DFT results

AgBiO$_2$ (space group R$\bar{3}$m, No. 166) / PBE+D3(BJ) / lowest ω$_{opt}$(Γ) (< 0 if imaginary) 43.62 1/cm / one-third of the trace of the high-frequency dielectric tensor 6.525 / isotropically averaged refractive index n(λ → ∞) 2.554 / refractive index difference n$_e$ − n$_o$ -0.279
HfSn$_2$TiO$_8$ (space group C2/m, No. 12) / SevenNet-l3i5 (machine-learned potential) / lowest ω$_{opt}$(Γ) (< 0 if imaginary) 101.4 1/cm